First-principles data

compound, case, method, remark, harm. freq. [cm-1]
(101) surface of α-cristobalite SiO₂ with 4.9 Q³ silanols/nm², "band of the O-H stretch of weakly hydrogen-bonded OH bonded to Si (one mode per cell) at the reacting site before the step O-SiMe3* + SiH2(NEt2)2 → O-SiH2(NEt2)* + SiMe3(NEt2) (earlier: SiMe3(NMe2) binds at O-H and loses NMe2 as HNMe2), 1.6 nm² cell", GGA-PBEsol, such values missed their lab check in r2SCAN+rVV10, 3491